First-principles data

At the r2SCAN with HSE06 band edges level, an O monovacancy in brannerite-type cadmium metavanadate (Wyckoff position 4i (0.33, 0, 0.87)) (remark: further charges may be stable) shows a double donor level (2+/1+) above E$_{v}$ of 2.21 eV and a double donor level (2+/1+) below E$_{c}$ of 1.48 eV.
According to PBE0, P replacing Si paired with a Si monovacancy in beta-silicon nitride (remark: the host may rearrange around P_Si–v_Si(-2); P_Si–v_Si can rearrange into a lower defect) has a triple acceptor level (2−/3−) above E$_{v}$ of 3.17 eV.
According to DD-RSH-CAM, an O monovacancy in monoclinic lanthanum calcium oxyborate in Cm (2a (0.17, 0, 0.08)) (remark: further charges may be stable) has a double acceptor level (1−/2−) above E$_{v}$ of 7.59 eV and a double acceptor level (1−/2−) below E$_{c}$ of 0.47 eV.
According to r2SCAN with HSE06 band edges, Cr on Ga's site in La3GaO6 in Cmc21 has an acceptor level (0/1−) above E$_{v}$ of 4.01 eV, an acceptor level (0/1−) below E$_{c}$ of 1.47 eV, a double acceptor level (1−/2−) above E$_{v}$ of 4.49 eV and a double acceptor level (1−/2−) below E$_{c}$ of 0.99 eV.
According to r2SCAN with HSE06 band edges, Cu vacancy in CuInHfS4 in Imma has an acceptor level (0/1−) above E$_{v}$ of 0.02 eV and an acceptor level (0/1−) below E$_{c}$ of 1.28 eV.
According to DD-RSH-CAM, an O monovacancy in rhombohedral Ba$_{3}$In$_{4}$O$_{9}$ in R32 (remark: further charges may be stable; The perfect crystal gains by a distortion that a defect or a carrier set off in another calculation, so it is probably unstable at 0 K, and these numbers are for the undistorted form) has a double donor level (2+/1+) above E$_{v}$ of 3.39 eV, a double donor level (2+/1+) below E$_{c}$ of 0.73 eV, a donor level (1+/0) above E$_{v}$ of 3.51 eV and a donor level (1+/0) below E$_{c}$ of 0.61 eV.
According to r2SCAN with HSE06 band edges, interstitial H in ZnSc2S4 in Fd-3m has a donor level (1+/0) above E$_{v}$ of 1.55 eV and a donor level (1+/0) below E$_{c}$ of 0.02 eV.
According to r2SCAN with HSE06 band edges, a Rh monovacancy in cubic HgRh$_{2}$Se$_{4}$ in Fd-3m has a transition level (1+/1−) above E$_{v}$ of 0.28 eV, a transition level (1+/1−) below E$_{c}$ of 0.67 eV, a double acceptor level (1−/2−) above E$_{v}$ of 0.78 eV, a double acceptor level (1−/2−) below E$_{c}$ of 0.17 eV, a triple acceptor level (2−/3−) above E$_{v}$ of 0.91 eV and a triple acceptor level (2−/3−) below E$_{c}$ of 0.04 eV.
At the r2SCAN+rVV10 with HSE06 band edges level, a Sb-on-Ge antisite defect in tetragonal Ba$_{2}$GeS$_{10}$Sb$_{4}$ in P4$_{2}$/mbc shows a transition level (1+/1−) above E$_{v}$ of 1.19 eV and a transition level (1+/1−) below E$_{c}$ of 0.67 eV.
According to HSE06, a native Al interstitial in monoclinic Al$_{2}$Ge$_{2}$O$_{7}$ in C2/c (remark: further charges may be stable) has a transition level (3+/1+) above E$_{v}$ of 3.49 eV, a transition level (3+/1+) below E$_{c}$ of 2.13 eV, a donor level (1+/0) above E$_{v}$ of 5.52 eV and a donor level (1+/0) below E$_{c}$ of 0.10 eV.
According to r2SCAN with HSE06 band edges, Si replacing vanadium in α-zinc pyrovanadate has an acceptor level (0/1−) above E$_{v}$ of 1.19 eV and an acceptor level (0/1−) below E$_{c}$ of 2.85 eV.
According to r2SCAN with HSE06 band edges, F replacing S in kiddcreekite (Cu$_{6}$S$_{8}$SnW) (on the 16e position, fractional coordinates 0.38, 0.38, 0.38) has a transition level (1+/1−) above E$_{v}$ of 1.13 eV and a transition level (1+/1−) below E$_{c}$ of 0.47 eV.
According to r2SCAN with HSE06 band edges, Al replacing Zr in monoclinic Ca$_{2}$O$_{8}$Zr$_{3}$ in C2/m (2a (0, 0, 0)) (remark: further charges may be stable) has an acceptor level (0/1−) above E$_{v}$ of 1.53 eV and an acceptor level (0/1−) below E$_{c}$ of 3.86 eV.
According to DD-RSH-CAM, an Ag monovacancy in tetragonal AgGaMg$_{2}$S$_{4}$ in I-42m (remark: further charges may be stable) has a transition level (1+/1−) above E$_{v}$ of 0.87 eV and a transition level (1+/1−) below E$_{c}$ of 3.24 eV.
According to r2SCAN with HSE06 band edges, a native N interstitial in monoclinic ordered Sc$_{0.125}$Al$_{0.875}$N in Cm has an acceptor level (0/1−) above E$_{v}$ of 3.02 eV, an acceptor level (0/1−) below E$_{c}$ of 2.33 eV, a transition level (1−/3−) above E$_{v}$ of 4.75 eV and a transition level (1−/3−) below E$_{c}$ of 0.60 eV.
According to r2SCAN+rVV10 with HSE06 band edges, Pb replacing Bi in tetragonal Bi$_{2}$OS$_{2}$ in P4/nmm (Wyckoff 2c, x = 0.25, y = 0.25, z = 0.63) (remark: further charges may be stable) has an acceptor level (0/1−) above E$_{v}$ of 0.02 eV and an acceptor level (0/1−) below E$_{c}$ of 1.27 eV.
According to HSE06, Sb replacing Sn in orthorhombic dicalcium stannide (remark: further charges may be stable) has a donor level (1+/0) above E$_{v}$ of 0.39 eV and a donor level (1+/0) below E$_{c}$ of 0.00 eV.
At the r2SCAN with HSE06 band edges level, N vacancy in YSi3N5 in P212121 (site 4a at 0.18 0.7 0.7) (remark: further charges may be stable) shows a triple acceptor level (2−/3−) above E$_{v}$ of 4.90 eV and a triple acceptor level (2−/3−) below E$_{c}$ of 0.24 eV.
According to r2SCAN with HSE06 band edges, N on O's site in kyanite-type Al2GeO5 in P-1 (site 2i at 0.25 0.51 0.73) (remark: further charges may be stable) has an acceptor level (0/1−) above E$_{v}$ of 3.12 eV and an acceptor level (0/1−) below E$_{c}$ of 2.92 eV.
At the HSE06 level, Si replacing Hf paired with a native O interstitial in orthorhombic hafnium oxide in Pca2$_{1}$ (remark: some electrons of Si_Hf–O_i(-4) may be the host's own) shows a transition level (2−/4−) above E$_{v}$ of 5.38 eV and a transition level (2−/4−) below E$_{c}$ of 0.70 eV.
According to HSE06, As on Ge's site in Sr3Al3Ge2SbO14 in P321 has a transition level (1+/1−) above E$_{v}$ of 4.17 eV and a transition level (1+/1−) below E$_{c}$ of 1.30 eV.
At the r2SCAN with HSE06 band edges level, C replacing O in trigonal Ba$_{3}$N$_{8}$O$_{6}$P$_{6}$ in P-3 (remark: further charges may be stable) shows a transition level (4+/3+) above E$_{v}$ of 0.06 eV, a transition level (4+/3+) below E$_{c}$ of 5.96 eV, a triple donor level (3+/2+) above E$_{v}$ of 0.24 eV, a triple donor level (3+/2+) below E$_{c}$ of 5.79 eV, a double donor level (2+/1+) above E$_{v}$ of 0.76 eV and a double donor level (2+/1+) below E$_{c}$ of 5.26 eV.
According to r2SCAN+rVV10 with HSE06 band edges, Zr replacing As in alpha-arsenic telluride in C2/m (Wyckoff position 4i (0.29, 0, 0.86)) (remark: further charges may be stable) has a transition level (1+/1−) above E$_{v}$ of 0.73 eV and a transition level (1+/1−) below E$_{c}$ of 0.03 eV.
At the HSE06 level, In replacing Si in 3C-silicon carbide in F-43m (remark: further charges may be stable) shows an acceptor level (0/1−) above E$_{v}$ of 0.62 eV and an acceptor level (0/1−) below E$_{c}$ of 1.60 eV.
According to HSE06, B vacancy in Ca2B6O11 in P21/c (site 4e at 0.2 0.24 0.31) (remark: further charges may be stable) has a transition level (1−/3−) above E$_{v}$ of 3.02 eV and a transition level (1−/3−) below E$_{c}$ of 4.50 eV.
According to HSE06, Al replacing Zn in rhombohedral In$_{2}$Se$_{6}$Zn$_{3}$ in R3 has a donor level (1+/0) above E$_{v}$ of 1.86 eV and a donor level (1+/0) below E$_{c}$ of 0.02 eV.
According to r2SCAN with HSE06 band edges, a native O interstitial in monoclinic O$_{9}$Sr$_{3}$W$_{2}$ in C2/c has a transition level (4+/3+) above E$_{v}$ of 0.60 eV, a transition level (4+/3+) below E$_{c}$ of 3.69 eV, a triple donor level (3+/2+) above E$_{v}$ of 1.23 eV, a triple donor level (3+/2+) below E$_{c}$ of 3.07 eV, a transition level (2+/0) above E$_{v}$ of 1.37 eV and a transition level (2+/0) below E$_{c}$ of 2.93 eV.
According to PBE0, Sn on In's site next to W on In's site in InGaZnO4 in P2/m (an ordered alloy) (remark: at or just beyond a band edge in HSE06) has a double donor level (2+/1+) above E$_{v}$ of 3.38 eV and a double donor level (2+/1+) below E$_{c}$ of 0.31 eV.
At the DD-RSH-CAM level, Li on Ca's site in Ca3Ga2P4 in C2/c (site 8f at 0.12 0.37 0.98) shows an acceptor level (0/1−) above E$_{v}$ of 0.01 eV and an acceptor level (0/1−) below E$_{c}$ of 1.82 eV.
At the DD-RSH-CAM level, Mg replacing In in rhombohedral ordered In$_{0.5}$Al$_{0.5}$As in R3m shows an acceptor level (0/1−) above E$_{v}$ of 0.04 eV and an acceptor level (0/1−) below E$_{c}$ of 1.49 eV.
At the DD-RSH-CAM level, O vacancy in Bi3B5O12 in Pnma (site 4c at 0.34 0.25 0.15) shows a transition level (2+/0) above E$_{v}$ of 3.31 eV, a transition level (2+/0) below E$_{c}$ of 2.60 eV, an acceptor level (0/1−) above E$_{v}$ of 4.69 eV, an acceptor level (0/1−) below E$_{c}$ of 1.22 eV, a double acceptor level (1−/2−) above E$_{v}$ of 4.72 eV and a double acceptor level (1−/2−) below E$_{c}$ of 1.19 eV.
At the r2SCAN+rVV10 with HSE06 band edges level, Eu on Sb's site in ScSbTe3 in Pnma (remark: further charges may be stable) shows an acceptor level (0/1−) above E$_{v}$ of 0.20 eV and an acceptor level (0/1−) below E$_{c}$ of 0.95 eV.